Computed values

compound & space group & theory & result \\
\hline
ReCsF$_{6}$ & R$\bar{3}$, rhombohedral & r2SCAN & Cs-projected mean phonon frequency 57 cm^-1; Re-projected mean phonon frequency 181 cm^-1; F-projected mean phonon frequency 296 cm^-1 \\
ZnYCsTe$_{3}$ & Cmcm, orthorhombic & r2SCAN+rVV10 & Cs-projected mean phonon frequency 55 cm^-1; Y-projected mean phonon frequency 128 cm^-1; Zn-projected mean phonon frequency 127 cm^-1; Te-projected mean phonon frequency 99 cm^-1 \\